According to harmonic transition-state theory on r²SCAN+rVV10//rev-vdW-DF2, the elementary step SiHN(C(CH3)(NCH3))(CH3)* → SiN(C(CH3)(NCH3))(CH3)* + H* on the (10-15) surface of ruthenium (remark: the same calculation in rev-vdW-DF2 missed its lab check on barriers) has a log10 of the forward rate constant in s⁻¹ (200 °C) of 12.9, a log10 of the forward rate constant in s⁻¹ (300 °C) of 13.0, a log10 of the forward rate constant in s⁻¹ (400 °C) of 13.0 and a log10 of the backward rate constant in s⁻¹ (300 °C, per site at unit coverages) of 6.3.
At the harmonic transition-state theory on optB88-vdW//rev-vdW-DF2 level, the loss of one O atom from adsorbed MoO2Cl2 to the Mo(110) surface, leaving MoOCl2* and O*, at a NH precoverage of 10.7 per nm² (supercell area of 1.12 nm²) (remark: the same calculation in rev-vdW-DF2 missed its lab check on clean surfaces' barriers; the layer rearranges into a higher form than its reference, and a lower one may exist; may be too fast, as any rise to the separated fragments isn't counted) shows a log10 of the forward rate constant in s⁻¹ (200 °C) of 3.3, a log10 of the forward rate constant in s⁻¹ (300 °C) of 5.1, a log10 of the forward rate constant in s⁻¹ (400 °C) of 6.3 and a log10 of the reaction probability per collision from the gas (300 °C, if the layer doesn't block it) of 0.0.
According to harmonic transition-state theory on rev-vdW-DF2, the elementary step CNH2* + * → CNH* + H* on Rh(111) (remark: this method missed its lab check on barriers) has a log10 of the forward rate constant in s⁻¹ (200 °C) of -0.4, a log10 of the forward rate constant in s⁻¹ (300 °C) of 1.8, a log10 of the forward rate constant in s⁻¹ (400 °C) of 3.4 and a log10 of the backward rate constant in s⁻¹ (300 °C, per site at unit coverages) of 3.7.